Computed values

transition state of the gas-phase protolysis MgCp2 + HCl → MgCpCl + CpH, singlet pathway / ωB97X-D3(BJ) / magnitude of the imaginary frequency 103 cm-1 / total Hirshfeld charge on the first reactant's atoms -0.06 e